Simulation summary

- cubic perovskite KTaO3, +0.5% uniaxial strain along [110]: PET-OMat-S (machine-learned potential) elastic strain energy 0.279 meV/atom, tension-positive uniaxial stress 1.361 GPa
- Ag1 Al1 Mn2 O4 (No. 121): mBEEF (remark: not the ground state) magnetic moment 1.25 μB per atom